Calculated properties

We ran r2SCAN+rVV10 on the removal of one surface atom as SiBr2(g) on silicon (100)-(2×1) with a single hydrogen on each dimer atom, after 5.1 H per nm² are replaced by bromine (1.18 nm² cell) (remark: not checked against measurements; an upper bound) and found that its E_removal (easiest site found, any ligands from the surface) is 5.74 eV.

We ran r2SCAN+rVV10 on the removal of one surface atom as WF4(g) on initially bare W(110), after adsorbing 21.2 F per nm² (0.85 nm² cell) (remark: not checked against measurements; a rebuilt layer, which a real surface needn't reach; an upper bound) and found that its E_removal (easiest site found, any ligands from the surface) is 4.62 eV.

When the removal of one surface atom as H2O(g) on rearranged configuration of clean monoclinic HfO2(001) after HBr adsorption at 8.5 molecules/nm² (1.05 nm² cell) is calculated with RPBE//r2SCAN+rVV10 (remark: not checked against measurements; a rebuilt layer, which a real surface needn't reach; an upper bound), the E_removal (easiest site found, any ligands from the surface) is 0.82 eV.

When the removal of one surface atom as GeO(g) on hydrogen-terminated (100) surface of Si0.5Ge0.5 in the 2×1 reconstruction, each dimer atom singly capped, following adsorption of 6.5 oxygen atoms per square nanometer (1.23 nm² cell) is calculated with rev-vdW-DF2//r2SCAN+rVV10 (remark: not checked against measurements; a rebuilt layer, which a real surface needn't reach; an upper bound; one random arrangement of the alloy), the E_removal (easiest site found, any ligands from the surface) is 3.67 eV.

When the removal of one surface atom as Ru(g) on bare Ru(0001) following sulfur adsorption, 15.9 × 10¹⁴ cm⁻² S added (0.76 nm² cell) is calculated with r2SCAN+rVV10 (remark: not checked against measurements; a rebuilt layer, which a real surface needn't reach; an upper bound), the E_removal (easiest site found, any ligands from the surface) is 7.16 eV.

When the removal of one surface atom as H2O(g) on amorphous SiO2 with OH (rearranged, 2.8 HCl adsorbed per nm²) (1.45 nm² cell) is calculated with HSE06//r2SCAN+rVV10 (remark: not checked against measurements; a rebuilt layer, which a real surface needn't reach; an upper bound; one patch of a glass that a learned potential made), the E_removal (easiest site found, any ligands from the surface) is 0.84 eV.

When the removal of one surface atom as CuI2(g) on bare Cu(110) following iodine adsorption, 5.6 × 10¹⁴ cm⁻² I added (0.72 nm² cell) is calculated with rev-vdW-DF2//r2SCAN+rVV10 (remark: not checked against measurements; an upper bound), the E_removal (easiest site found, any ligands from the surface) is 4.63 eV.

When the removal of one surface atom as InF3(g) on initially bare a-InGaZnO4 with 7.7 HF adsorbed per nm² (1.16 nm² cell) is calculated with HSE06//r2SCAN+rVV10 (remark: not checked against measurements; a rebuilt layer, which a real surface needn't reach; an upper bound; one patch of a glass that a learned potential made), the E_removal (easiest site found, any ligands from the surface) is 3.92 eV.

We ran HSE06//r2SCAN+rVV10 on the removal of one surface atom as AlF3(g) on amorphous Al2O3 with F (rearranged, 3.6 O replaced per nm², 2 F added per O removed) (1.11 nm² cell) (remark: not checked against measurements; a rebuilt layer, which a real surface needn't reach; an upper bound; one patch of a glass that a learned potential made) and found that its E_removal (easiest site found, any ligands from the surface) is 2.59 eV.

We ran rev-vdW-DF2//r2SCAN+rVV10 on the removal of one surface atom as Pt(g) on bare Pt(111) following iodine adsorption, 5.0 × 10¹⁴ cm⁻² I added (0.80 nm² cell) (remark: not checked against measurements; an upper bound) and found that its E_removal (easiest site found, any ligands from the surface) is 6.32 eV.

We ran HSE06//r2SCAN+rVV10 on the removal of one surface atom as LaCl3(g) on hydroxylated hexagonal La2O3(0001) (rearranged, surface OH) with 6.7 HCl/nm² adsorbed (1.20 nm² cell) (remark: not checked against measurements; a rebuilt layer, which a real surface needn't reach; an upper bound) and found that its E_removal (easiest site found, any ligands from the surface) is 4.11 eV.

When the removal of one surface atom as H2O(g) on hydroxylated anatase TiO2(001) with 4.7 terminal OH/nm² after adsorption of 6.2 HF/nm² (1.28 nm² cell) is calculated with HSE06//r2SCAN+rVV10 (remark: not checked against measurements; a rebuilt layer, which a real surface needn't reach; an upper bound), the E_removal (easiest site found, any ligands from the surface) is 0.68 eV.